DFT results

At the B3LYP level, Mg26PdSe27 (space group Fm-3m) (remark: the magnetic order is undecided) shows a largest atom-resolved magnetic moment of 0.99 μB and a spontaneous magnetization of 0.02 T.
At the DFT-r2SCAN level, antiperovskite MgCo3C (space group Pm-3m) shows a largest atom-resolved magnetic moment of 1.23 μB, a spontaneous magnetization of 0.00 T, an absolute value of the spin polarization at E_F of 0.00 % and an energetic preference for ferromagnetism over the lowest-lying alternative ordering of -34 meV per magnetic atom.
According to r²SCAN+rVV10, Nb3W(PO4)6 (space group R3) has a largest atom-resolved magnetic moment of 1.05 μB, a spontaneous magnetization of 0.07 T and an energetic preference for ferromagnetism over the lowest-lying alternative ordering of 21 meV per magnetic atom.
At the DFT-r2SCAN level, TaRh5Ga4 (space group R-3m) (remark: the magnetic order is undecided) shows a largest atom-resolved magnetic moment of 0.14 μB, a spontaneous magnetization of 0.06 T, an absolute value of the spin polarization at E_F of 30 % and an energetic preference for ferromagnetism over the lowest-lying alternative ordering of 1 meV per magnetic atom.
At the DFT-r2SCAN level, Sc7Al8TiF48 (space group R-3) (remark: the magnetic order is undecided) shows a largest atom-resolved magnetic moment of 0.72 μB, a spontaneous magnetization of 0.01 T and an energetic preference for ferromagnetism over the lowest-lying alternative ordering of 0.0 meV per magnetic atom.
According to r²SCAN+U, Na32Mn7TiO32 (space group P1) (remark: the magnetic order is undecided) has a largest atom-resolved magnetic moment of 2.38 μB, a spontaneous magnetization of 0.25 T and an energetic preference for ferromagnetism over the lowest-lying alternative ordering of 0.0 meV per magnetic atom.
According to DFT-r2SCAN, Zr7NbO16 (space group P1) (remark: the magnetic order is undecided) has a largest atom-resolved magnetic moment of 0.45 μB, a spontaneous magnetization of 0.04 T and an energetic preference for ferromagnetism over the lowest-lying alternative ordering of 1 meV per magnetic atom.
At the r²SCAN+rVV10 level, CuIrF6 (space group R-3) shows a largest atom-resolved magnetic moment of 0.76 μB, a spontaneous magnetization of 0.25 T and an energetic preference for ferromagnetism over the lowest-lying alternative ordering of 10 meV per magnetic atom.
According to DFT-r2SCAN, FeCoSi (space group Pnma) has a largest atom-resolved magnetic moment of 2.61 μB, a spontaneous magnetization of 1.21 T, an absolute value of the spin polarization at E_F of 46 % and an energetic preference for ferromagnetism over the lowest-lying alternative ordering of 41 meV per magnetic atom.
According to r²SCAN+rVV10, rock salt gadolinium antimonide has a largest atom-resolved magnetic moment of 7.08 μB, a spontaneous magnetization of 0.00 T, an absolute value of the spin polarization at E_F of 0.00 % and an energetic preference for ferromagnetism over the lowest-lying alternative ordering of -8 meV per magnetic atom.
According to r²SCAN+U+rVV10, vivianite-type Ni3(PO4)2·8H2O has a largest atom-resolved magnetic moment of 1.73 μB, a spontaneous magnetization of 0.00 T and an energetic preference for ferromagnetism over the lowest-lying alternative ordering of -2 meV per magnetic atom.
According to DFT-r2SCAN, LiTiO2 (space group I4_1/amd) has a largest atom-resolved magnetic moment of 0.29 μB, a spontaneous magnetization of 0.00 T, an absolute value of the spin polarization at E_F of 0.00 % and an energetic preference for ferromagnetism over the lowest-lying alternative ordering of -5 meV per magnetic atom.
According to DFT-r2SCAN, Fe5Al4Si (space group P4/mmm) (remark: the magnetic order is undecided) has a largest atom-resolved magnetic moment of 2.56 μB, a spontaneous magnetization of 0.26 T, an absolute value of the spin polarization at E_F of 22 % and an energetic preference for ferromagnetism over the lowest-lying alternative ordering of -44 meV per magnetic atom.
According to DFT-r2SCAN, Zr3TiAs4 (space group Pm-3m) has a largest atom-resolved magnetic moment of 1.06 μB, a spontaneous magnetization of 0.00 T, an absolute value of the spin polarization at E_F of 0.00 % and an energetic preference for ferromagnetism over the lowest-lying alternative ordering of -155 meV per magnetic atom.
According to DFT-r2SCAN, Ce3O2Se3 (space group I4/mmm) (remark: the magnetic order is undecided) has a largest atom-resolved magnetic moment of 0.74 μB, a spontaneous magnetization of 0.13 T, an absolute value of the spin polarization at E_F of 98 % and an energetic preference for ferromagnetism over the lowest-lying alternative ordering of 1 meV per magnetic atom.
According to DFT-r2SCAN, orthorhombic Ruddlesden–Popper La4310 (space group Cmce) (remark: the magnetic order is undecided) has a largest atom-resolved magnetic moment of 1.30 μB, a spontaneous magnetization of 0.23 T, an absolute value of the spin polarization at E_F of 100 % and an energetic preference for ferromagnetism over the lowest-lying alternative ordering of 0.0 meV per magnetic atom.
At the r²SCAN+rVV10 level, Hg24Zn7MoSe32 (space group C2) shows a largest atom-resolved magnetic moment of 1.75 μB, a spontaneous magnetization of 0.00 T, an absolute value of the spin polarization at E_F of 0.00 % and an energetic preference for ferromagnetism over the lowest-lying alternative ordering of -6 meV per magnetic atom.
At the DFT-r2SCAN level, Ba4FePaO8 (space group Cmmm) shows a largest atom-resolved magnetic moment of 3.93 μB, a spontaneous magnetization of 0.00 T and an energetic preference for ferromagnetism over the lowest-lying alternative ordering of -3 meV per magnetic atom.
According to DFT-r2SCAN, V3GaN (space group Cmcm) (remark: the magnetic order is undecided) has a largest atom-resolved magnetic moment of 0.51 μB, a spontaneous magnetization of 0.00 T, an absolute value of the spin polarization at E_F of 0.00 % and an energetic preference for ferromagnetism over the lowest-lying alternative ordering of -4 meV per magnetic atom.
According to r²SCAN+U+rVV10, Mg3NiO4 (space group Pm-3m) has a largest atom-resolved magnetic moment of 1.64 μB, a spontaneous magnetization of 0.00 T and an energetic preference for ferromagnetism over the lowest-lying alternative ordering of -141 meV per magnetic atom.
At the r²SCAN+rVV10 level, Li4VS4 (space group Pnma) (remark: the magnetic order is undecided) shows a largest atom-resolved magnetic moment of 0.89 μB, a spontaneous magnetization of 0.07 T, an absolute value of the spin polarization at E_F of 100 % and an energetic preference for ferromagnetism over the lowest-lying alternative ordering of 0.0 meV per magnetic atom.
At the DFT-r2SCAN level, Ca24Hf3RuO32 (space group Pm-3m) (remark: the magnetic order is undecided) shows a largest atom-resolved magnetic moment of 1.18 μB, a spontaneous magnetization of 0.03 T and an energetic preference for ferromagnetism over the lowest-lying alternative ordering of 0.0 meV per magnetic atom.
According to DFT-r2SCAN, Fe5Al4 (space group I4/mmm) has a largest atom-resolved magnetic moment of 2.82 μB, a spontaneous magnetization of 1.25 T, an absolute value of the spin polarization at E_F of 40 % and an energetic preference for ferromagnetism over the lowest-lying alternative ordering of 119 meV per magnetic atom.
At the r²SCAN+U level, VMo3O6 (space group R3) shows a largest atom-resolved magnetic moment of 1.71 μB, a spontaneous magnetization of 0.10 T and an energetic preference for ferromagnetism over the lowest-lying alternative ordering of -163 meV per magnetic atom.